With one-shot HSE06 on r2SCAN+rVV10 orbitals and geometries, we obtain for a polar o-phase (Pca21) ZrO2 (001) film with 6 layers of metal ions and vacuum on both sides (polar axis c, with 3 H2O taken up on each face and 1 × (H⁺ taken off on the positive face and H⁺ added on the negative face) per 27 Å² cell) (remark: not checked against measurements; some molecules are loosely bound and turn easily; sensitive to the arrangement of H; the k-mesh can miss a band edge) a depth of the bulk conduction band minimum below the vacuum level of the positive polar face of 1.48 eV and an EA (bulk band edge, negative polar face) of 0.58 eV.

Calculations on a polar o-phase (Pca21) Hf0.5Zr0.5O2 (100) film with 6 layers of metal ions and vacuum on both sides (polar axis c, Hf and Zr in alternate planes, bare) with HSE06 on r2SCAN+rVV10 geometries (remark: not checked against measurements; the k-mesh can miss a band edge) yield a depth of the bulk conduction band minimum below the vacuum level of the positive polar face of 2.91 eV and an EA (bulk band edge, negative polar face) of 3.11 eV.

With one-shot HSE06 on r2SCAN+rVV10 orbitals and geometries, we obtain for a polar o-phase (Pca21) HfO2 (010) film with 8 layers of metal ions and vacuum on both sides (polar axis c, bare) (remark: not checked against measurements; the k-mesh can miss a band edge) an electron affinity (EA) based on the bulk conduction band edge, averaged over the top and bottom surfaces of 2.30 eV.